[r2SCAN+rVV10 shifted to the HSE06 gap] RbCaLaCl6 (space group P-31c): refractive index in the long-wavelength limit = 1.60, optical permittivity ε_opt = 2.57, refractive index at 589 nm = 1.62, double refraction at long wavelengths = 0.020, birefringence (λ = 589 nm) = 0.021, Abbe coefficient = 48